DFT results

Cs2NaVO4 (space group P21/m), neutral Cs vacancy (7-fold site), 32-atom cell by HISS => computed largest energy gap near the Fermi level 4.086 eV, computed E_LUMO − E_HOMO 0.802 eV, total spin moment per cell 1 μ_B, max. atomic spin moment ms 0.561 μ_B
Ba3Cu2Fe2O5Se2 (space group Fmmm), Mg substituting for Cu, 1 in 4 by r2SCAN+rVV10 (remark: not the ground state) => D(E) averaged from about 0.4 eV below to about 0.4 eV above EF 0.176 states/eV per atom, spin polarization ratio near the Fermi energy -75.79 %, total spin moment per cell 18.84 μ_B, max. atomic spin moment ms 3.775 μ_B
NiPdCo3 (space group Cmcm, No. 63), (001)-oriented surface, 4.0 Å thick film by PBEsol => computed E_gap 0.0 eV
PdK2S2 (space group Immm, No. 71), (100)-oriented surface, 9.0 Å thick film by r2SCAN+D3(BJ) => γ_surf 1.1 J/m^2